First-principles data

ωB97X-D3(BJ) run on gaseous GaEtCl⁻, singlet, anion of: chloro(ethyl)gallium finished: charge on the Ga atom from Hirshfeld population analysis (HPA) = -0.11 e, total Hirshfeld charge of the C₂H₅ ligand = -0.40 e, charge on the Cl atom from Hirshfeld population analysis (HPA) = -0.48 e
r²SCAN+rVV10 run on zero-bias (short-circuit) FE-Hf₀.₅Zr₀.₅O₂(001) (Pca2_1) capacitor with two VO₂-terminated SrVO₃(001) contacts, 8 cation planes thick, ordered alloy, cubic perovskite SrVO3 strained to fit the film, abrupt single-domain model, polarization counted from cubic fluorite (remark: this method missed its lab check; the electrode is strained by up to 6.8%; an electrode reconstructed; sensitive to spin; includes any change in the interface's bonding) finished: Δφ_Bn on switching P from pointing toward the electrode to pointing away from it = -0.05 eV, switching-induced shift of the electron injection barrier, extrapolated to a thick film (P away from minus toward the electrode) = -0.05 eV, effective screening length λ_eff = -0.004 Å
rev-vdW-DF2 run on 5-layer stack of H-MoTe2 in AbA BcB AbA BcB AbA stacking, stacking notation starts at the bottom, capitals mark anions (remark: not checked against measurements) finished: lattice constant set equal to that of the freestanding monolayer = 3.523 Å, areal binding energy per interlayer interface = 22.83 meV Å⁻², electrostatic potential jump from the vacuum below to the vacuum above = 0.0 mV, out-of-plane 2D polarization (positive upward) = 0.000 pC/m
PBE0-D3(BJ) on r²SCAN+rVV10 geometries run on amorphous SiC:H dielectric whose H atomic fraction is 42% (represented by Si₄₀C₄₄H₆₀), reaction Si-Si + H2O → Si-OH + H-Si of one molecule with one Si-Si bond, representative site, bond length 2.41 Å, first shell of attacked Si: 3 C + 1 Si, first shell of leaving Si: 3 C + 1 Si at 100°, 104°, 118° to the bond (remark: the same calculation in r2SCAN+rVV10 missed its lab check on reaction energies; the glass is a bond-switching model) finished: reaction energy ΔE referenced to the isolated molecule and the bare glass, negative if favorable = -0.15 eV